Simulation summary

optB88-vdW//rev-vdW-DF2 gives the step HCOOH* + Cl* → HCOO* + HCl* on Mo(321) with a preadsorbed Cl coverage of 7.2 nm⁻² (lateral cell area: 1.11 nm²) (remark: the same calculation in rev-vdW-DF2 missed its lab check on clean surfaces' barriers; the barrier may be too high, as the path starts above the reactants' lowest state; the layer rearranges into a higher form than its reference, and a lower one may exist) a reverse activation barrier from the separately adsorbed products of 0.62 eV.
PW6B95-D3(BJ)//ωB97X-D3(BJ) gives the pre-reaction complex of the gas-phase oxidative addition Ir(Me-amd)(CO)2 + SiH2Cl2 → IrH(Me-amd)(SiHCl2)(CO)2 (singlet; Me-amd: N,N'-dimethylacetamidinate) (remark: not checked against measurements) a ΔH_298 with respect to the isolated reactants of -26.3 kJ/mol.
r²SCAN + spin-orbit coupling predicts that Au2Ca [Imma, No. 74] (remark: not checked against measurements) has a square of the intraband plasma energy along the a axis of 33.5 eV², a (ħω_p,b)² of 19.8 eV² and a (ħω_p,c)² of 27.0 eV².
rev-vdW-DF2 gives the MoSe2/MoSe2/WSe2 trilayer (bottom to top) with AbA CaC AbA stacking (stacking written from the bottom layer up, anion sites capitalized, lattice mismatch fully accommodated by strain) (remark: not checked against measurements; sensitive to the choice of valence shells) an interlayer binding energy per interface of 22.51 meV Å⁻².
DFT-HSE06 predicts that the Y_{Hf}-Ta_{Hf} associate in monoclinic HfO2 (lowest formation energy configuration for each q) (remark: the supercell may bias an open shell's anisotropy; not checked against measurements) has a change in formation energy per unit tensile biaxial strain in the (001) plane for charge state +1 with the Fermi level at the valence band maximum of -56 meV/% and a formation energy strain slope, uniaxial tension ∥ [100], q = +1, EF − E_VBM = 0 of -12 meV/%.
binary-encounter-Bethe (BEB) theory on G0W0 levels//ωB97X-D3(BJ) gives gaseous SnMe3(O2CH) (name: (formato)trimethyltin) (remark: not checked against measurements) an electron ionization (EI) cross-section peak energy of 76 eV.
r²SCAN ΔSCF on r²SCAN+rVV10 geometries predicts that an N atom (in C3H10NSi; bonded to H and Si, and to Ti of the surface) of the adsorbed product of the step SiMe3(NHSiMe3) → SiMe3* + NHSiMe3* on clean TiN(100) (surface coverage 0.86 nm⁻²) (remark: its lab check passed, but had no case like this; the program warned about the relaxation's electronic state; the product may have lower forms) has an initial-state term of ΔEB(N 1s) relative to the substrate line of -1.13 eV.
r²SCAN+rVV10 gives the band of the bend of OH bonded to Hf and O (the higher in wavenumber of 2 such; one mode per cell) at the reacting site after the step O-HfCl3* + H2O2 → O-HfCl2(OOH)* + HCl (earlier: HfCl4 binds at O-H and loses Cl as HCl) on (101)-oriented alpha-cristobalite SiO2 with 4.9 Q3 Si-OH surface sites per nm² (A_cell = 1.6 nm²) (remark: not checked against measurements; the product may have lower forms) an IR intensity per cell with the field normal to the surface of 14 km/mol.
r²SCAN+rVV10 gives polar o-ZrO2 co-doped on the cation sublattice with Ca (6.25%) and Mo (6.25%) (zero stress, single Zr28Ca2Mo2O64 SQS, single domain, axis 1 ∥ long axis, axis 3 ∥ P (fluorite reference)) (remark: not checked against measurements) an elastic stiffness constant C44 of 79 GPa, an elastic stiffness constant C55 of 76 GPa and an elastic stiffness constant C66 of 111 GPa.
r²SCAN with semicore states gives an In atom (bonded to 5 O at 2.07 to 2.23 Å) in non-crystalline In2O3 (quenched sample no. 7, free of defects) (remark: such values missed their lab check, which had only other elements; a learned potential made the glass) a quadrupole coupling constant C_Q of ¹¹⁵In of 218 MHz.
harmonic transition-state theory on r²SCAN+rVV10//rev-vdW-DF2 predicts that CH3CCH2(ads) → CH2CCH2(ads) + H(ads) on HfN(100) with mixed Hf/N termination (remark: the same calculation in rev-vdW-DF2 missed its lab check on barriers) has a base-10 logarithm of the forward reaction rate constant in s⁻¹ at 200 °C of 5.3, a base-10 logarithm of the forward reaction rate constant in s⁻¹ at 300 °C of 6.4, a base-10 logarithm of the forward reaction rate constant in s⁻¹ at 400 °C of 7.3 and a 300 °C reverse rate constant per site at unit coverages, log10(k/s⁻¹) of 2.4.
DFT-HSE06 predicts that the V_{C}-F_{C} associate in 4H-SiC [P63mc, No. 186] (kk configuration on C sites, total magnetic moment 1 μ_B for q = +2 and 0 μ_B for q = +1, metastable configuration for q = +1) (remark: from an extrapolated curve; such barriers missed their lab check, and real ones can be far lower) has a classical electron capture barrier at charge +2 from the configuration coordinate diagram of 0.88 eV.
CCSD(T)//ωB97X-D3(BJ) predicts that the gas-phase dissociative ionization e⁻ + CoCl2(OMe2) → CoCl2⁺ + Me2O + 2 e⁻ (remark: not checked against measurements) has a 0 K thermochemical limit for the reaction of 11.60 eV.
DFT-r2SCAN predicts that a self-supporting film (orientation (112), thickness 1.81 nm) of NbAs [I41md, No. 109] ([1-10] transport at 300 K, 16 atomic planes, top and bottom surfaces differ, upper one terminated by Nb) (remark: not checked against measurements; magnetic here, unlike the bulk, perhaps spuriously; functionals differ widely on its moments; another spin state competes; the density wasn't fully converged) has a ballistic conductance per unit width of 2.43 G₀/nm, a ballistic Landauer conductance per cross-sectional area G/A of 0.104 ×10¹⁵ S/m², a (G_bal/A)/(G_bal/A)_bulk of 1.85, a σ/σ_bulk (same constant τ) of 0.501 and a majority-spin ballistic conductance fraction G_maj/(G_maj + G_min) of 60 %.
RPBE//r²SCAN+rVV10 predicts that the reaction Zn(C2H5)2(g) + H* → ZnC2H5* + C2H6(g) (exchange with a surface group; the molecule's C atom bonds to the surface group's H atom, and the rest of the molecule stays on the surface) at a surface N atom on AlN(000-1) under H coverage (0.75 ML H (per top-layer atom), cell area 1.00 nm²) (remark: not checked against measurements) has an E(TS) − E(adsorbed reactants) of 1.10 eV, a transition-state energy relative to the separated reactants of 1.16 eV, a back-reaction barrier from the surface-bound products of 1.36 eV and an overall barrier for reaction and desorption, taken as the largest uphill energy difference from any earlier to any later state of 1.16 eV.
r²SCAN+rVV10 gives a free-standing (001) film of 6 cation layers cut from monoclinic (P21/c) Hf0.5Zr0.5O2 (Hf and Zr in alternate planes, 2×1 cell, bare, doped with 2 Sc for Hf and 1 O vacancy per 53 Å² cell, dopants in the middle layers) (remark: not checked against measurements) a layer-resolved mean bond-vector change on doping, cation layer 1 from the higher-E_vac face of the pristine film of 0.25 Å, a layer-resolved mean bond-vector change on doping, cation layer 2 from the higher-E_vac face of the pristine film of 0.31 Å, a layer-resolved mean bond-vector change on doping, cation layer 3 from the higher-E_vac face of the pristine film of 0.40 Å, a layer-resolved mean bond-vector change on doping, cation layer 4 from the higher-E_vac face of the pristine film of 0.23 Å, a layer-resolved mean bond-vector change on doping, cation layer 5 from the higher-E_vac face of the pristine film of 0.07 Å and a layer-resolved mean bond-vector change on doping, cation layer 6 from the higher-E_vac face of the pristine film of 0.03 Å.
r²SCAN+rVV10//rev-vdW-DF2 predicts that Al(C2H5)2(Cp)* ⟶ Al(C2H5)(Cp)* + C2H5* on Al/Ru-terminated RuAl (110) (remark: the same calculation in rev-vdW-DF2 missed its lab check; the slab's lower magnetic state isn't used) has an ETS relative to the gas-phase reactant of -3.43 eV.
PBEsol on r²SCAN geometries predicts that Pd on Hf's site in amorphous Hf41Si11N48 (mean over sites) (remark: not checked against measurements; a learned potential made the glass; other atoms move most in some hops; some hops don't start from their lowest state; only 1 site gave a value; sites were chosen for an easy hop of the host's atom) has a vacancy-mechanism activation energy referenced to Hf self-diffusion, ΔEm − Eb with Eb positive for attraction of -0.29 eV.
r²SCAN+rVV10 predicts that WF6 adsorbed on GaN(0001), Cl-terminated at θ = 3/4 with respect to top Ga (intact molecule, surface coverage 0.95 nm^-2) (remark: the slab has an unscreened polarization field) has a shortest nonbonded W···Cl distance between adsorbate W and surface Cl of 4.11 Å and a maximum change in W–F bond length upon adsorption of 0.003 Å.
r²SCAN+rVV10 on rev-vdW-DF2 geometries predicts that an ordered monolayer of the carboxylic acid C12H24O3 (R-COOH → RCOO* + H*, R = 11-hydroxyundecyl, H* on a surface anion) on clean rutile SnO2 (110) surface (4.66 × 10¹⁴ molecules/cm², 2 per cell) (remark: this kind of calculation missed its lab check; sensitive to the slab's thickness; such changes were mostly too negative; not every molecule is bonded to the surface; protons moved, so the layer isn't quite the equation's product) has a work function shift relative to the uncoated surface, from the vacuum potential step in the absence of band bending of -1.98 eV.
optB86b-vdW on r²SCAN geometries predicts that vanadium diffusion by exchange with a vacancy in Zr [P63/mmc, No. 194] (replacing zirconium, with a zirconium-site vacancy as its partner) (remark: the same calculation in r2SCAN missed its lab check on differences between solutes) has an Ea for diffusion, equilibrium cv of 2.80 eV and a diffusion activation energy at constant vacancy concentration of 0.63 eV.
harmonic transition-state theory on RPBE//rev-vdW-DF2 predicts that the SiH4* → SiH3* + H* step on Si-terminated CoSi2(111) at an N,N'-diisopropylacetamidinate (iPr-amd) precoverage of 1.3 nm⁻² (1.49 nm² cell, iPr-amd: N,N'-diisopropylacetamidinate) has a 300 °C reverse rate constant per site at unit coverages, log10(k/s⁻¹) of -1.9 and a log10 of the probability of reaction per impinging gas molecule at 300 °C, provided the layer does not block it of -15.2.
DFT-PBEsol predicts that Mo_Al substitutional defect at the coincidence-site interface of Al3Sc(111) and N-terminated WC-structured TaN(0001) (area per solute 0.87 nm², supercell with 1:4 surface cells, rotation angle 0°, in-plane strains in TaN of -1.6% and -1.6%) (remark: the same calculation in r2SCAN missed its lab check; an idealized interface, with no sites tried inside the TaN; a lower, rearranged form isn't counted; the conductor would break within itself first; the fracture surfaces are metastable) has an effect of solute on work of separation, per solute atom, Rice-Wang (positive = cohesion-enhancing, negative = embrittling), Al3Sc-side fracture surface carrying the solute of 0.37 eV.
DFT-r2SCAN gives a Ga atom (bonded to 6 O; 3.80 Å from the defect) at interstitial H (charge -1; as a hydroxyl; nearest metals Ga at 2.3 Å, Ga at 2.5 Å, Ga at 2.5 Å, Ga at 2.6 Å and In at 3.0 Å) in a-InGaO (In:Ga = 1:2) (remark: not checked against measurements; a learned potential made the glass; metals trap two of the electrons, and in HSE06 such forms are almost never as stable as charge +1; includes a lasting rearrangement of the glass; without the cell's charged background, about 0.2 eV higher per unit of positive charge; with the core hole its sign may differ) a Ga 1s binding energy shift without final-state effects, relative to the Ga average in the defect-free film of -0.46 eV and a Ga 1s binding energy shift without final-state effects, relative to the same atom in the absence of the defect of -0.19 eV.
ωB97X-D3(BJ) gives an intermediate species in the vapor-phase ligand exchange of MoI4 with BCl3 producing MoClI3 and BCl2I (2S + 1 = 3, old and new bonds coexisting) a S_rel (298 K, 1 bar, separated reactants as zero) of -153.0 J/(mol K), a net charge of the first reactant fragment from Hirshfeld population analysis of 0.16 e and a sum of atomic spin populations over the first reactant of 1.94.
DFT-r2SCAN gives Y-doped wurtzite AlN with Y on 33.3% of cation sites ((0001) epitaxial film, biaxial strain of +3%, alloy modelled by one Al32Y16N48 SQS, spatially uniform P reversal passing through hexagonal BN-like layers) (remark: the same calculation in r2SCAN+rVV10 missed its lab check; real films switch at far lower fields) a forward intrinsic coercive field (maximum-slope estimate from the switching path) of 20.2 MV/cm and a homogeneous-switching coercive field from the path's steepest slope, backward of 20.8 MV/cm.
HISS predicts that a Ga vacancy with added 2 H near the interface of amorphous HfO2 on amorphous InGa3Zn2O8 (3.0 Å into the amorphous InGa3Zn2O8 from interface 1) (remark: one site in one model; the defect moves or rebonds away from this site; includes a wider rearrangement of the stack; a lower state of another sort isn't counted; the passivant doesn't stay bonded at the defect; an unsure charge correction; not checked against measurements) has a passivation energy gain relative to 2 free H atoms (positive = bound), for the Fermi level at EV in a-InGa3Zn2O8 of 9.63 eV.
ωB97M-V//ωB97X-D3(BJ) gives the exchange reaction TaCl5(g) + Ga(CH3)3(g) → Ta(CH3)Cl4(g) + Ga(CH3)2Cl(g) (remark: not checked against measurements) a ΔH_rxn at 298 K of -24.5 kJ/mol, a ΔGr at 1 bar and 100 °C of -30.2 kJ/mol, a ΔGr at 1 bar and 200 °C of -31.9 kJ/mol, a ΔGr at 1 bar and 300 °C of -33.6 kJ/mol and a ΔGr at 1 bar and 400 °C of -35.4 kJ/mol.
HSE06 on r²SCAN+rVV10 geometries gives antipolar orthorhombic (Pbca) HfO2 with Ba on 6.25% of the cation sites and compensating vacancies on 3.12% of the O sites (clamped to the polar phase's (111) plane at 0% biaxial strain, in its own lowest orientation, one quasi-random Hf30Ba2O62 cell) (remark: not checked against measurements) a calculated band-gap energy (counting any defect levels) of 5.74 eV.
harmonic transition-state theory on rev-vdW-DF2 predicts that the reaction AlH2(N(CH3)3)* → AlH(N(CH3)3)* + H* on Al/Cu-terminated η2-CuAl(001) (axes b < c < a) (remark: this method missed its lab check on barriers) has a base-10 logarithm of the forward reaction rate constant in s⁻¹ at 200 °C of 6.9, a base-10 logarithm of the forward reaction rate constant in s⁻¹ at 300 °C of 8.1, a base-10 logarithm of the forward reaction rate constant in s⁻¹ at 400 °C of 8.9 and a 300 °C reverse rate constant per site at unit coverages, log10(k/s⁻¹) of 9.0.
DFT-r2SCAN gives an In atom (bonded to 6 O; 3.16 Å from the defect) at an O vacancy with one H 3.5 Å away (charge -1; as H on metal; the missing O was bonded to 1 In and 3 Zn; the metals nearest to the vacant site are Zn at 1.5 Å, Zn at 2.0 Å, Zn at 2.1 Å, In at 2.1 Å and In at 3.5 Å) in a-InZnO (In:Zn = 1:3) (remark: such values missed their lab check, which had only other elements; a learned potential made the glass; it may ionize in a larger cell; metals trap two of the electrons, and in HSE06 such forms are almost never as stable as charge +1) a quadrupole coupling constant C_Q of ¹¹⁵In of -339 MHz and a ηQ of 0.42.
DFT-r2SCAN predicts that Ti migration by the vacancy mechanism in WC [P-6m2] (on W's site, paired with a vacancy of W) has a QB(Ti, TS) from Bader charge analysis of 1.69 e, a local magnetic moment on Ti in the transition state of 0 μ_B, a saddle-point relaxation volume of 0.7 Å^3, a minimum Ti-C distance at the transition state of 2.18 Å and a minimum Ti-W distance at the transition state of 2.82 Å.